Simulation summary

hybrid DFT (HSE06) predicts that interstitial H near the interface of GeO2 on Ge(111) (2.9 Å into the Ge from interface 1, bonded to 1 Ge at charge +1, bonded to 1 Ge at charge -1) (remark: one site in one model; shallow levels aren't counted; its depth differs with its charge) has a stable charge with the Fermi level at the VBM of Ge of 1 e and a stable charge with the Fermi level at the CBM of Ge of -1 e.

HISS predicts that a Ge vacancy near the Si(001)/pseudomorphic Ge interface (3.6 Å deep on the Ge side of interface 1, 4 Ge bonds at the site) (remark: one site in one model; shallow levels aren't counted) has a stable charge with the Fermi level at the VBM of Ge of 0.00 e and a stable charge with the Fermi level at the CBM of Ge of -2 e.